Simulation summary

Cs2MoN4Ti in #216
functional: PBE
net magnetic moment μ: 0.00 μB/atom